Ag2S(100) surface (space group P2_12_12_1) (d_slab = 8.8 Å) was studied in rMS-RPBEl, where its electron affinity equals 3.8 eV. As measured, Ag2S (P21/c) has an electron affinity of 3.66 eV.

Within DFT-HSE06, BeP2(001) surface (space group P2_1/c) (d_slab = 6.9 Å) is found to have an electron affinity of 3.6 eV.

Mg5CdS6(010) surface (space group C2/m) (d_slab = 5.5 Å) was studied in DFT-PBEsol, where its electron affinity equals 4.1 eV.

Within DFT-HSE06, ordered InGaS1.5Se1.5(100) surface (space group C2) (d_slab = 9.5 Å) is found to have an electron affinity of 4.8 eV.

A sheet of BiSb3S2Te4 (space group Pm) (1 layer) was studied in r2SCAN+D3(BJ) (remark: doubtful), where its electron affinity equals 4.2 eV.

Within MS1, the (100) surface of Al2PAs (space group Pmn21) (5.9 Å film) is found to have an electron affinity of 4.3 eV.

KCuSe(11-20) surface (space group P6_3/mmc) (d_slab = 8.2 Å) was studied in DFT-PBEsol, where its electron affinity equals 2.5 eV.

The (110) surface of Fr5Br2I3 (space group C2/m) (20.3 Å film) was studied in DFT-r2SCAN, where its electron affinity equals 1.5 eV.